With r2SCAN+U, we obtain for TiCl2F (Immm) a formation energy from the elements of -2.53 eV per atom.
Calculations on TbAlS3 (R3m) with r2SCAN+rVV10 yield a formation energy from the elements of -1.75 eV per atom.
Calculations on Rb4N5(N3)Br2 (Amm2) with r2SCAN+rVV10 yield a formation energy from the elements of -0.64 eV per atom.
Calculations on Tl2CuAuS2 (C2/m) with r2SCAN+rVV10 yield a formation energy from the elements of -0.27 eV per atom.
Calculations on HfNi2Si4 (Cmcm) with r²SCAN yield a formation energy from the elements of -0.53 eV per atom.
With GGA-PBE, we obtain for V2N (Pnnm) a formation energy from the elements of -0.96 eV per atom. In the lab, V2N (P-31m) shows a formation enthalpy of -264.5 kJ/mol (298 K).
Calculations on Cs3CoFeO5 (Ama2) with r2SCAN+U yield a formation energy from the elements of -1.50 eV per atom.
With r2SCAN+rVV10, we obtain for Li2In2GeSe6 (Cc) a formation energy from the elements of -0.82 eV per atom.
Calculations on Dy2CrSbO7 (Imma) with r2SCAN+U yield a formation energy from the elements of -2.99 eV per atom.
With r²SCAN, we obtain for Cu4SnS5 (I-4m2) a formation energy from the elements of -0.28 eV per atom.
Calculations on PbBi2O6 (P-31m) with r²SCAN yield a formation energy from the elements of -0.99 eV per atom.
Calculations on CaRu2SiAs (P4/mmm) with r2SCAN+rVV10 yield a formation energy from the elements of -0.76 eV per atom.
With r2SCAN+rVV10, we obtain for cesium orthoborate (P63/m) a formation energy from the elements of -2.07 eV per atom.
With GGA-PBE, we obtain for CaMgNi6C2 (P4/mmm) a formation energy from the elements of -0.09 eV per atom.
Calculations on KMgP3O9 (R3) with r²SCAN yield a formation energy from the elements of -2.56 eV per atom.
With GGA-PBE, we obtain for Cr2MnP (I-42m) a formation energy from the elements of -0.33 eV per atom.